Calculated properties

Q: What does HISS give for an O vacancy with added F near the SiO2/Si(001) interface (model 3) (0.4 Å deep in a-SiO2, measured from interface 1) (remark: one site in one model; shallow levels aren't counted; the passivant doesn't stay bonded at the defect; its rebonding leaves an atom further out short of a bond; its depth differs with its charge)?
A: The stable defect charge at E_F − E_V = 0, with E_V that of Si is 1 e and the q(E_F = E_C), Si is 0.00 e.

Q: What does r²SCAN give for a Si monovacancy near the interface between Si3N4 and Si(001) (site bonded to 2 N + 2 Si, 1.2 Å into Si from interface 1) (remark: one site in one model; shallow levels aren't counted; the defect moves or rebonds away from this site; includes a wider rearrangement of the stack; its rebonding leaves an atom further out short of a bond)?
A: The stable defect charge at E_F − E_V = 0, with E_V that of Si is 0.00 e and the q(E_F = E_C), Si is -1 e.